ordered AlP0.25As0.75 in R3m, rhombohedral / DFT-PBEsol / calculated E_gap 1.27 eV